Simulation summary

compound	symmetry	system	method	remark	density of states within about 0.2 eV of the Fermi energy [states/eV per atom]
ZnHgSb	P63mc, hexagonal	on the lattice of ZnAuSb	DFT-PBEsol	doubtful	0.327